First-principles data

At the r2SCAN meta-GGA level, half-Heusler ZrNiGe (F-43m) shows a hole polaron effective mass of 0.86 m_e. At the r2SCAN meta-GGA level, Nb3Sb2Te5 (I-43m) shows a hole polaron effective mass of 1.7 m_e.